Within r²SCAN, ordered Ba0.5Ca0.5CO3 in No. 11 is found to have a shear modulus of 30 GPa and a Young's modulus E of 77 GPa.

Within r²SCAN, LaPt2Al2 in No. 129 is found to have a mean atomic volume of 19.5 Å³/atom.

The (110) surface of Bi2NiO6 in P42/mnm was studied in r²SCAN, where its E_vac − EF equals 6.52 eV.

A helium interstitial defect (He_i) in Cu2HgO4 in No. 88 was studied in r²SCAN, where its He–host binding energy for a single guest atom equals -1.83 eV, its volume occupied by a single inserted He atom equals 7.7 Å³ and its change in total magnetic moment of the cell on adding one He atom equals 0.00 Bohr magnetons.

Within r²SCAN, a phosphorus interstitial defect (P_i) in WCo7 in No. 187 (remark: with the framework broken) is found to have a P–host binding energy for a single guest atom of -0.86 eV.

A lithium interstitial defect (Li_i) in AgMg2GaTe4 in No. 121 was studied in the study of a defect (r2SCAN+rVV10, against HSE06's band edges), where its E_f(defect) at EF = (EV + EC)/2 for the most favorable chemical potentials equals 0.74 eV and its energy to form the interstitial from its elemental reservoir at a mid-gap Fermi level equals -0.92 eV.

chalcopyrite CdSiAs2 was studied in a calculation of effective masses (r2SCAN on HSE06's structure, without spin-orbit coupling), where its effective electron mass mn* in the direction of lowest mass equals 0.08 m_e, its m*e along the heaviest axis equals 0.09 m_e, its DOS effective mass of electrons mde equals 0.08 m_e, its CB to CB+1 separation ΔE at the CBM k-point equals 0.38 eV, its closest approach in energy of the next band to the lowest conduction band in the vicinity of the CBM equals 0.31 eV and its energy of the lowest opposite-spin conduction state above the conduction band minimum equals 0.00 eV.

Within HSE06, as a correction to r2SCAN+rVV10, the (101) surface of Li2PtF6 in P42/mnm (remark: about 1.2 eV more on a face of like energy) is found to have a HSE06 ionization potential of 8.99 eV and an E_vac − EC (HSE06) of 4.17 eV.

BaZn(CO3)F2 in No. 176 was studied in HSE, where its calculated smallest direct band-gap energy Eg,dir equals 7.21 eV and its calculated energy gap including spin-orbit interaction equals 7.15 eV.

The (001) surface of GdMnAl4 in Pmma was studied in r²SCAN, where its E_vac − EF equals 3.56 eV.

Within r2SCAN+rVV10, MgZn2S3 in Cmc21 is found to have a formation energy per atom of -1.19 eV per atom.

Within r2SCAN+rVV10, Sn2Ge4Te7 in R-3m is found to have a mean atomic volume of 28.8 Å³/atom.